N dangling bond (backed by two Si) with added H near the interface of SiO2 on Si3N4, distance from interface 2 into the amorphous Si3N4: 2.9 Å by HISS (remark: one site in one model; shallow levels aren't counted; a lower structure may be missing) → stable charge state across the a-Si3N4 band gap 0.00 e